- hydroxylated monoclinic HfO2(001), with 7.6 bridging OH per nm², reaction O-H* + AlMe2Cl → O-AlMeCl* + CH4 (first ligand exchange), 1.06 nm² cell: r2SCAN+rVV10 H-C distance at the transition state (a bond that the reaction forms) 1.48 Å, Al-O distance at the transition state (a bond that the reaction forms) 1.86 Å, O-H distance at the transition state (a bond that the reaction breaks) 1.16 Å, Al-C distance at the transition state (a bond that the reaction breaks) 2.15 Å, lower bound on the transition state's imaginary frequency 717 cm-1
- amorphous SiO2 surface bearing 4.1 OH groups per nm², reaction O-H* + AlMe2(OiPr) → O-AlMe(OiPr)* + CH4 (first ligand exchange), lateral cell area of 1.45 nm²: r2SCAN+rVV10 (remark: one patch of a glass that a learned potential made; the reference surface relaxed to a lower form) H-C distance at the transition state (a bond that the reaction forms) 1.56 Å, Al-O distance at the transition state (a bond that the reaction forms) 1.82 Å, O-H distance at the transition state (a bond that the reaction breaks) 1.09 Å, Al-C distance at the transition state (a bond that the reaction breaks) 2.06 Å, lower bound on the transition state's imaginary frequency 462 cm-1
- amorphous Al2O3 with 7.2 OH per nm², carrying the product of Mo(C6H6)2 → Mo(C6H6)* + C6H6, reaction Mo(C6H6)* + H2 → MoH(C6H6·H)*, 1.11 nm² cell: r2SCAN+rVV10 (remark: one patch of a glass that a learned potential made; the precursor's own reaction is doubtful; the slab has a lower form) H-C distance at the transition state (a bond that the reaction forms) 1.14 Å, Mo-H distance at the transition state (a bond that the reaction forms) 1.75 Å, H-H distance at the transition state (a bond that the reaction breaks) 2.55 Å, lower bound on the transition state's imaginary frequency 338 cm-1